Computed values

With r2SCAN, we obtain for ZrAgB (Cmcm, #63) a worst-axis resistivity scaling figure of merit ρ0 × λ of 55.9 ×10⁻¹⁶ Ω m².

Calculations on Fe2Co3Al (Cmmm, #65) with r2SCAN yield a worst-axis resistivity scaling figure of merit ρ0 × λ of 16.5 ×10⁻¹⁶ Ω m² and a spin polarization of the current of 100 %.

Calculations on CaNi5Ga2 (Immm, #71) with r2SCAN yield a worst-axis resistivity scaling figure of merit ρ0 × λ of 25.5 ×10⁻¹⁶ Ω m².

Calculations on Pd2Pt3Ga (C2/m, #12) with r2SCAN yield a worst-axis resistivity scaling figure of merit ρ0 × λ of 13.6 ×10⁻¹⁶ Ω m².

With r2SCAN, we obtain for Zr6MoPd (I4/mmm, #139) a worst-axis resistivity scaling figure of merit ρ0 × λ of 16.7 ×10⁻¹⁶ Ω m².

Calculations on Y4Pd15Sb (P4/mmm, #123) with r2SCAN yield a worst-axis resistivity scaling figure of merit ρ0 × λ of 35.5 ×10⁻¹⁶ Ω m².

Calculations on MgInSi (P21/m) with r2SCAN yield a worst-axis resistivity scaling figure of merit ρ0 × λ of 62.0 ×10⁻¹⁶ Ω m².

Calculations on ScAuP2 (P4/nmm) with r2SCAN yield a worst-axis resistivity scaling figure of merit ρ0 × λ of 49.4 ×10⁻¹⁶ Ω m².

Calculations on Sr3Pd6PtB2 (R-3m, #166) with r2SCAN yield a worst-axis resistivity scaling figure of merit ρ0 × λ of 49.4 ×10⁻¹⁶ Ω m².

With r2SCAN, we obtain for NbV2Rh (P4_2/mmc, #131) a worst-axis resistivity scaling figure of merit ρ0 × λ of 14.7 ×10⁻¹⁶ Ω m².

With r2SCAN, we obtain for Cr2Ni5Ru (Immm) a worst-axis resistivity scaling figure of merit ρ0 × λ of 9.58 ×10⁻¹⁶ Ω m² and a spin polarization of the current of 0.0 %.

Calculations on Ni6IrPt (P4/mmm, #123) with r2SCAN yield a worst-axis resistivity scaling figure of merit ρ0 × λ of 7.35 ×10⁻¹⁶ Ω m² and a spin polarization of the current of 39 %.

Calculations on Rh2ZrSb (P6_3/mmc, #194) with r2SCAN yield a worst-axis resistivity scaling figure of merit ρ0 × λ of 37.8 ×10⁻¹⁶ Ω m².

With r2SCAN, we obtain for V5Mo4Mn (P4/mmm) a worst-axis resistivity scaling figure of merit ρ0 × λ of 15.8 ×10⁻¹⁶ Ω m² and a spin polarization of the current of -14 %.

With r2SCAN, we obtain for Am4Se7S (P1, #1) a worst-axis resistivity scaling figure of merit ρ0 × λ of 43.2 ×10⁻¹⁶ Ω m² and a spin polarization of the current of -45 %.

Calculations on YSc2Sn (Cmcm, #63) with r2SCAN yield a worst-axis resistivity scaling figure of merit ρ0 × λ of 111 ×10⁻¹⁶ Ω m².

With r2SCAN, we obtain for CaMgIn4 (Immm, #71) a worst-axis resistivity scaling figure of merit ρ0 × λ of 22.4 ×10⁻¹⁶ Ω m².

With r2SCAN, we obtain for CoIr4Ga5 (P4/mmm) a worst-axis resistivity scaling figure of merit ρ0 × λ of 60.4 ×10⁻¹⁶ Ω m².

With r2SCAN, we obtain for Na2HfReO6 (I4/m, #87) a worst-axis resistivity scaling figure of merit ρ0 × λ of 21.0 ×10⁻¹⁶ Ω m² and a spin polarization of the current of 15 %.

With r2SCAN, we obtain for Ce3Rh4Si4 (Immm, #71) a worst-axis resistivity scaling figure of merit ρ0 × λ of 51.7 ×10⁻¹⁶ Ω m² and a spin polarization of the current of -47 %.

Calculations on SrLa2In6 (P6/mmm, #191) with r2SCAN yield a worst-axis resistivity scaling figure of merit ρ0 × λ of 23.2 ×10⁻¹⁶ Ω m².

With r2SCAN, we obtain for SrMgAu2Al (I-4m2, #119) a worst-axis resistivity scaling figure of merit ρ0 × λ of 21.0 ×10⁻¹⁶ Ω m².

With r²SCAN+rVV10, we obtain for Sr2SnBi4 (P-4m2, #115) a worst-axis resistivity scaling figure of merit ρ0 × λ of 139 ×10⁻¹⁶ Ω m².

Calculations on CuSbAs2 (I-42d, #122) with r²SCAN+rVV10 yield a worst-axis resistivity scaling figure of merit ρ0 × λ of 126 ×10⁻¹⁶ Ω m².